{"compound": "amorphous In-Ga-Zn-O (In:Ga:Zn = 1:3:2)", "system": "In atom (with a share of the trapped electrons; neighbours O at 2.14, 2.20 and 2.23 Å; nearest metal Ga at 2.60 Å; 2.33 Å from the defect) at an O vacancy holding one H (charge -1; as H on metal; the missing O was bonded to 1 In, 1 Ga and 1 Zn; nearest metals Zn at 1.8 Å, In at 2.3 Å, Ga at 2.8 Å, Zn at 3.2 Å and Ga at 3.5 Å)", "method": "r²SCAN", "remark": "not checked against measurements; a learned potential made the glass; metals trap two of the electrons, and in HSE06 such forms are almost never as stable as charge +1; includes a lasting rearrangement of the glass; without the cell's charged background, about 0.2 eV higher per unit of positive charge; with the core hole its sign may differ", "In 1s binding energy shift without final-state effects, relative to the In average in the defect-free film [eV]": 0.31, "In 1s binding energy shift without final-state effects, relative to the same atom in the absence of the defect [eV]": -0.03}
{"compound": "alumina (Al2O3)", "space_group": "R-3c", "system": "decohesion between adjacent (0001) planes, corundum phase, Al termination on both faces, interlayer spacing 0.48 Å at the cleavage plane", "method": "r²SCAN", "remark": "on a k-mesh that may miss the band edges", "calculated band-gap energy at an unrelaxed cleavage opening of 1.05 Å [eV]": 3.27, "calculated band-gap energy at an unrelaxed cleavage opening of 1.4 Å [eV]": 2.10, "calculated band-gap energy at an unrelaxed cleavage opening of 1.9 Å [eV]": 1.07, "calculated band-gap energy at an unrelaxed cleavage opening of 2.6 Å [eV]": 0.41, "calculated band-gap energy at an unrelaxed cleavage opening of 3.6 Å [eV]": 0.19}
{"compound": "gaseous SiH2ClBr", "system": "name: bromochlorosilane", "method": "binary-encounter-Bethe (BEB) theory on Hartree-Fock orbitals with an ωB97M-V threshold", "remark": "not checked against measurements", "total ionisation cross section σ_ion for 12 eV electrons [Å²]": 0.273, "total ionisation cross section σ_ion for 15 eV electrons [Å²]": 1.53, "total ionisation cross section σ_ion for 20 eV electrons [Å²]": 4.30, "total ionisation cross section σ_ion for 30 eV electrons [Å²]": 7.85, "total ionisation cross section σ_ion for 50 eV electrons [Å²]": 10.4, "total ionisation cross section σ_ion for 70 eV electrons [Å²]": 10.6}
{"compound": "hcp cobalt", "space_group": "P63/mmc", "system": "pair made of the vacancy and substitutional Mn, in the lowest-energy configuration along its migration path", "method": "RPBE", "remark": "a rival form or path lies close; this method missed its lab check", "lowest eigenvalue of the elastic dipole tensor (positive for lattice expansion) [eV]": -3.3, "P2, elastic dipole tensor eigenvalue with P1 ≤ P2 ≤ P3 (positive for expansion) [eV]": -3.0, "P1 (elastic dipole principal values ordered P1 ≥ P2 ≥ P3, positive for dilatation of the crystal) [eV]": -1.4}
{"compound": "cubic diamond (carbon)", "system": "substitutional N, +1 charge state, 1 × 10²⁰ defects per cm³, excluding phonon scattering by free carriers", "method": "HSE06 (partly with r2SCAN force constants) + T-matrix and Boltzmann transport", "remark": "the same calculation in r2SCAN missed its lab check on dopants that give free carriers", "lattice thermal conductivity at room temperature with defect scattering from the mass difference only [W/mK]": 2500, "LTC at room temperature with the defect modelled solely by changes in interatomic force constants [W/mK]": 2270}
{"compound": "(100) slab in vacuum with 8 cation layers cleaved from bulk rock-salt MgO (space group Fm-3m)", "system": "double-sided adsorption, 4 HF per side per (2×2) cell of 35 Å²", "method": "r2SCAN+rVV10", "remark": "not checked against measurements; it may have no barrier to the lower form; sensitive to the arrangement of H; only metastable", "out-of-plane distance between metal-ion layers 1 and 2, numbered from the termination with the higher vacuum level [Å]": 2.264, "out-of-plane distance between metal-ion layers 2 and 3, numbered from the termination with the higher vacuum level [Å]": 2.072, "out-of-plane distance between metal-ion layers 3 and 4, numbered from the termination with the higher vacuum level [Å]": 2.100, "out-of-plane distance between metal-ion layers 4 and 5, numbered from the termination with the higher vacuum level [Å]": 2.095, "out-of-plane distance between metal-ion layers 5 and 6, numbered from the termination with the higher vacuum level [Å]": 2.096, "out-of-plane distance between metal-ion layers 6 and 7, numbered from the termination with the higher vacuum level [Å]": 2.092}
{"compound": "bare Cu(111)", "system": "tetrakis(dimethylamido)hafnium adsorbed on a full inhibitor layer of diethyl sulfide (bound by Et2S → C4H9S* + ½ H2; 2.7 per nm²), less one molecule per cell,, 1.48 nm² cell", "method": "transition-state theory on rev-vdW-DF2//r2SCAN+rVV10", "remark": "not checked against measurements; with estimated vibrations", "Ea(molecular desorption, 250 °C) in the Arrhenius rate law [eV]": 0.74, "log10[k_des,mol (s⁻¹)] at 150 °C": 10.3, "log10[k_des,mol (s⁻¹)] at 250 °C": 12.0}
{"compound": "amorphous In-Ga-Zn-O (In:Ga:Zn = 3:1:1)", "system": "O atom (bonded to 2 In and 1 Ga at 1.86 to 2.07 Å), pristine structure from quench run 1", "method": "r2SCAN with semicore states", "remark": "such values missed their lab check; a learned potential made the glass", "oxygen-17 quadrupolar coupling C_Q [MHz]": 3.64}